First-principles data

r²SCAN gives Ca3Zn2Ga3 in Cmcm an average QTAIM atomic volume of Ca of 15.0 Å3, an average QTAIM atomic volume of Zn of 22.6 Å3 and an average QTAIM atomic volume of Ga of 28.7 Å3.
r²SCAN predicts that monoclinic Ba₂UO₂(PO₄)₂ in C2/m has an average QTAIM atomic volume of Ba of 24.9 Å3, an average QTAIM atomic volume of U of 14.9 Å3, an average QTAIM atomic volume of P of 2.9 Å3 and an average QTAIM atomic volume of O of 16.4 Å3.